Computed values

DFT (r2SCAN) gives a S–H defect pair (S_O–H_i) in monoclinic HfO2 [P2_1/c] (charge -1, on the O site with 3 Hf at 2.04 to 2.14 Å) a Hf Bader charge (one atom, 1.8 Å from the defect center) of 2.46 e, a Hf Bader charge (one atom, 2.0 Å from the defect center) of 2.56 e, an O Bader charge (one atom, 2.3 Å from the defect center) of -1.34 e, an O Bader charge (one atom, 2.6 Å from the defect center) of -1.29 e, a Hf Bader charge (one atom, 2.8 Å from the defect center) of 2.54 e and an O Bader charge (one atom, 2.9 Å from the defect center) of -1.28 e.

r2SCAN on r2SCAN+rVV10 geometries predicts that a Hf atom (in C3H11HfO6Ti; bonded to 4 O, and to 2 O of the surface) of the adsorbed product of the step Hf-O-H* + Ti(OMe)4 → Hf-O-Ti(OMe)3* + MeOH (earlier: HfCl4 binds at O-H and loses Cl as HCl, then H2O replaces the grafted group's Cl with OH, releasing HCl (three times)) on (101)-oriented α-cristobalite SiO2 with a single-silanol surface concentration of 4.9 × 10¹⁴ cm⁻² (coverage 0.61 per nm²) (remark: the product may have lower forms) has a ground-state QTAIM charge of Hf of 2.65 e, a Bader charge of Hf with the core hole (hole charge included) of 2.82 e and an adsorbate's uptake of Bader electrons in response to core ionisation (overstates the charge transfer) of 0.27.